crystal & space group & system & theory & electronic DOS in a window of about ±0.4 eV centered on the Fermi energy [states/eV per atom] \\
\hline
SnTi$_{4}$SiN$_{2}$ & P$\bar{6}$m2 & As at the N position, substitution level 1/8 & HISS & 0.428 \\